Formula  Space group  System  observed  Theory  Remark  Result
InMnGaF6  No. 149  +1.5% (0001) biaxial strain  -  PBEsol+U  -  largest atomic spin magnetic moment 4.687 Bohr magnetons
Ba3Mn2O8  No. 166  -  -  DFT-HSE06  -  largest atomic spin magnetic moment 1.620 Bohr magnetons
CuSO4  No. 82  using the AgSO4 cell parameters  unstrained CuSO4 (Pnma): ordered moment = 0.83 μB (for Cu, 4.2 K)  PBEsol+SOC  -  largest atomic spin magnetic moment 0.615 Bohr magnetons; maximum absolute m_orb over all atomic sites 0.131 Bohr magnetons
KCoO2  No. 129  (001) plane strained biaxially by +2%, remaining dimensions unchanged  -  DFT-PBEsol  not the ground state  largest atomic spin magnetic moment 2.663 Bohr magnetons; strain-induced change in total energy 7.132 meV per atom; mean in-plane stress (negative in compression) 3.861 GPa